1. BN, isolated sheet, +2% biaxial strain in its plane: PBE lowest optical phonon at the zone centre (negative if imaginary) 805.2 cm⁻¹
2. Au₂Ti in I4/mmm, No. 139, +1.6% biaxial strain in the (001) plane, other dimensions held: r2SCAN computed band gap 0.0 eV